formula  space group  system  functional  remark  result
AgAu3Hg4S4  P-1  -  r²SCAN  -  reciprocal of the direction-averaged inverse hole effective mass 0.391 mₑ; Hill-averaged shear modulus GH 5.59 GPa; E_VRH 15.81 GPa; VRH Poisson's ratio 0.414; polycrystalline longitudinal sound velocity 2.043 km s⁻¹; transverse sound velocity vt of the polycrystalline aggregate 0.784 km s⁻¹
Fe3Co2  #139  -  PBEsol  -  electronic DOS in a window of about ±0.2 eV centered on the Fermi energy 0.709 states/eV per atom; DOS spin polarization near EF -59.68 %; largest single-site spin moment (m_max) 2.715 μ_B
Zr2NiAsP  #194  (11-20) surface, 5.7 Å film  r2SCAN+rVV10  -  surface energy per unit area 2.10 J/m^2
NbSnS4  #12  -  rev-vdW-DF2  -  electronic DOS in a window of about ±0.2 eV centered on the Fermi energy 0.416 states/eV per atom
TiPt2Cu  #139  (100) surface, 5.8 Å film  r²SCAN  -  mean nearest-neighbour distance 2.645 Å; z_max − z_min of the slab's atomic positions 4.026 Å; closest atom–atom distance 2.610 Å
Sc2InAl3N6  #164  neutral In_Sc defect, 48-atom cell, from the pure elements  optPBE-vdW  doubtful: it includes the strain energy of another functional's geometry  defect formation enthalpy ΔHf 5.15 eV
Nb4Cr4CN3  #38  neutral Cr_Nb defect (next to 5 N), 24-atom cell  PBEsol  -  electronic DOS in a window of about ±0.4 eV centered on the Fermi energy 0.493 states/eV per atom; DOS spin polarization near EF 9.26 %; net spin magnetic moment per cell 1.764 μ_B; largest single-site spin moment (m_max) 1.678 μ_B
V8Ga2C3N3  P-3m1  B substituting for C (site 1 of 2), 11.1% B  PBEsol  -  electronic DOS in a window of about ±0.4 eV centered on the Fermi energy 0.603 states/eV per atom
TaRh3  -  (111) film, about 11 Å thick, with Co for the outermost Rh  PBEsol+DMFT  -  long-time d-shell moment in the paramagnet (maximum over sites) 0.676 μ_B; max. d-shell μ_inst 1.583 μ_B; quasiparticle mass renormalization 1.846
Hf2Ti2SnS10  #12  2D form, 1 layer  rVV10  -  reciprocal of the direction-averaged inverse hole effective mass 0.317 mₑ
Hf4BN2  #63  P_N defect, 1 in 12  MACE-MPA-0 (machine-learned potential)  -  substitutional energy 2.17 eV
CrIr4  -  (110)-oriented film, about 8 Å thick ({210} on the underlying cubic axes), with Ni for the outermost Ir  SCAN+rVV10  doubtful  workfunction 4.99 eV